Calculated properties

Compound, Symmetry, System, Method, Result
Ga7P3Sb4, R3m, "+2% [0001] uniaxial strain, lateral dimensions fixed", DFT (PBEsol), "energy relative to the unstrained cell 3.632 meV/atom; uniaxial stress, positive in tension 2.469 GPa"
Cd4S3Se, C2/m, -0.5% biaxial strain parallel to (001), DFT (r2SCAN), "energy relative to the unstrained cell 0.597 meV/atom; mean in-plane stress, positive in tension -0.691 GPa"
WSSe, -, "sheet, -1% biaxial strain in its plane", MACE-MPA-0+D3(BJ) (machine-learned potential), "energy relative to the unstrained cell 2.750 meV/atom; mean in-plane stress, positive in tension -1.515 N/m"
Pt2SSe3, -, "2D form, both in-plane lattice constants changed by +1.2%", PET-OMat-S (machine-learned potential), "energy relative to the unstrained cell 2.930 meV/atom; mean in-plane stress, positive in tension 0.971 N/m"